Calculations on ScZr2N3 in Immm with r2SCAN yield a mean atoms-in-molecules (AIM) charge on Sc of 1.78 e, a mean atoms-in-molecules (AIM) charge on Zr of 2.04 e and a mean atoms-in-molecules (AIM) charge on N of -1.95 e.

Calculations on Ca2HoSbO6 in R3 with r2SCAN yield a mean atoms-in-molecules (AIM) charge on Ca of 1.60 e, a mean atoms-in-molecules (AIM) charge on Ho of 2.18 e, a mean atoms-in-molecules (AIM) charge on Sb of 3.05 e and a mean atoms-in-molecules (AIM) charge on O of -1.41 e.

With r2SCAN+rVV10, we obtain for C₈H₁₂N₆NiO₆ in P2₁/c a mean atoms-in-molecules (AIM) charge on Ni of 1.35 e, a mean atoms-in-molecules (AIM) charge on C of 1.05 e, a mean atoms-in-molecules (AIM) charge on O of -1.26 e, a mean atoms-in-molecules (AIM) charge on N of -0.98 e and a mean atoms-in-molecules (AIM) charge on H of 0.31 e.

Calculations on La₅YS₆ in C2/m with r2SCAN yield a mean atoms-in-molecules (AIM) charge on La of 1.56 e, a mean atoms-in-molecules (AIM) charge on Y of 1.82 e and a mean atoms-in-molecules (AIM) charge on S of -1.60 e.

With r2SCAN, we obtain for La2B3C2 in P2/m a mean atoms-in-molecules (AIM) charge on La of 1.54 e, a mean atoms-in-molecules (AIM) charge on B of 0.75 e and a mean atoms-in-molecules (AIM) charge on C of -2.66 e.

Calculations on ZrPt₄Zn₃ in Pmma with r2SCAN yield a mean atoms-in-molecules (AIM) charge on Zr of 1.86 e, a mean atoms-in-molecules (AIM) charge on Pt of -0.90 e and a mean atoms-in-molecules (AIM) charge on Zn of 0.58 e.

With r2SCAN+rVV10, we obtain for C₁₆H₂₀Gd₂O₂₀S₂ in P1̄ a mean atoms-in-molecules (AIM) charge on Gd of 2.32 e, a mean atoms-in-molecules (AIM) charge on H of 0.42 e, a mean atoms-in-molecules (AIM) charge on C of 0.40 e, a mean atoms-in-molecules (AIM) charge on O of -1.31 e and a mean atoms-in-molecules (AIM) charge on S of 3.39 e.

With r2SCAN+rVV10, we obtain for La2HCl3 in C2/m a mean atoms-in-molecules (AIM) charge on La of 1.58 e, a mean atoms-in-molecules (AIM) charge on H of -0.83 e and a mean atoms-in-molecules (AIM) charge on Cl of -0.77 e.

With r2SCAN, we obtain for ZnRh₃O₆ in Cmmm a mean atoms-in-molecules (AIM) charge on Zn of 1.37 e, a mean atoms-in-molecules (AIM) charge on Rh of 1.46 e and a mean atoms-in-molecules (AIM) charge on O of -0.96 e.

With r2SCAN, we obtain for Ba₂ZnAl₂ in Immm a mean atoms-in-molecules (AIM) charge on Ba of 1.09 e, a mean atoms-in-molecules (AIM) charge on Zn of -1.56 e and a mean atoms-in-molecules (AIM) charge on Al of -0.31 e.

Calculations on LuAg(SO₄)₂ in P2₁/m with r2SCAN yield a mean atoms-in-molecules (AIM) charge on Ag of 0.79 e, a mean atoms-in-molecules (AIM) charge on Lu of 2.34 e, a mean atoms-in-molecules (AIM) charge on S of 4.10 e and a mean atoms-in-molecules (AIM) charge on O of -1.42 e.

With r2SCAN, we obtain for La₂Mn₃Cu₉P₇ in P6̄ a mean atoms-in-molecules (AIM) charge on La of 1.58 e, a mean atoms-in-molecules (AIM) charge on Mn of 0.99 e, a mean atoms-in-molecules (AIM) charge on Cu of 0.18 e and a mean atoms-in-molecules (AIM) charge on P of -1.10 e.

Calculations on Y₂CoAlO₆ in P2₁/c with r2SCAN+U yield a mean atoms-in-molecules (AIM) charge on Y of 2.24 e, a mean atoms-in-molecules (AIM) charge on Co of 1.51 e, a mean atoms-in-molecules (AIM) charge on Al of 2.59 e and a mean atoms-in-molecules (AIM) charge on O of -1.43 e.

With r2SCAN, we obtain for SnRuIrO₆ in P4₂nm a mean atoms-in-molecules (AIM) charge on Sn of 2.58 e, a mean atoms-in-molecules (AIM) charge on Ru of 1.90 e, a mean atoms-in-molecules (AIM) charge on Ir of 1.87 e and a mean atoms-in-molecules (AIM) charge on O of -1.06 e.

With r2SCAN, we obtain for Ti₅Sb₃Se in P6₃/mcm a mean atoms-in-molecules (AIM) charge on Ti of 1.16 e, a mean atoms-in-molecules (AIM) charge on Sb of -1.51 e and a mean atoms-in-molecules (AIM) charge on Se of -1.27 e.

With r2SCAN+rVV10, we obtain for C₃H₇N₄Cl in C2/c a mean atoms-in-molecules (AIM) charge on C of 0.60 e, a mean atoms-in-molecules (AIM) charge on H of 0.34 e, a mean atoms-in-molecules (AIM) charge on N of -0.85 e and a mean atoms-in-molecules (AIM) charge on Cl of -0.77 e.

With r2SCAN+U, we obtain for BaNp(PO4)2 in C2/c a mean atoms-in-molecules (AIM) charge on Ba of 1.73 e, a mean atoms-in-molecules (AIM) charge on Np of 2.71 e, a mean atoms-in-molecules (AIM) charge on P of 3.87 e and a mean atoms-in-molecules (AIM) charge on O of -1.52 e.

Calculations on Rb₂Y₂ZrSe₆ in C2/m with r2SCAN+rVV10 yield a mean atoms-in-molecules (AIM) charge on Rb of 0.81 e, a mean atoms-in-molecules (AIM) charge on Y of 1.96 e, a mean atoms-in-molecules (AIM) charge on Zr of 2.10 e and a mean atoms-in-molecules (AIM) charge on Se of -1.27 e.

Calculations on Y₂NiIr in Amm2 with r2SCAN yield a mean atoms-in-molecules (AIM) charge on Y of 1.61 e, a mean atoms-in-molecules (AIM) charge on Ni of -1.19 e and a mean atoms-in-molecules (AIM) charge on Ir of -2.04 e.

With r2SCAN, we obtain for YHf₃ in P6₃/mmc a mean atoms-in-molecules (AIM) charge on Y of 1.20 e and a mean atoms-in-molecules (AIM) charge on Hf of -0.40 e.

Calculations on ordered Mg₀.₅Hg₀.₅Te in I4̄2d with r2SCAN+rVV10 yield a mean atoms-in-molecules (AIM) charge on Mg of 1.60 e, a mean atoms-in-molecules (AIM) charge on Hg of 0.20 e and a mean atoms-in-molecules (AIM) charge on Te of -0.90 e.

With r2SCAN, we obtain for InTaSe2 in P-6m2 a mean atoms-in-molecules (AIM) charge on In of 0.37 e, a mean atoms-in-molecules (AIM) charge on Ta of 1.52 e and a mean atoms-in-molecules (AIM) charge on Se of -0.94 e.

With r2SCAN, we obtain for AgIn₂Ga₂ in Ibam a mean atoms-in-molecules (AIM) charge on Ag of -0.37 e, a mean atoms-in-molecules (AIM) charge on In of 0.24 e and a mean atoms-in-molecules (AIM) charge on Ga of -0.05 e.

Calculations on C18H18Bi2Br6S4 in P-1 with r2SCAN+rVV10 yield a mean atoms-in-molecules (AIM) charge on Bi of 1.50 e, a mean atoms-in-molecules (AIM) charge on C of -0.08 e, a mean atoms-in-molecules (AIM) charge on H of 0.08 e, a mean atoms-in-molecules (AIM) charge on S of 0.07 e and a mean atoms-in-molecules (AIM) charge on Br of -0.55 e.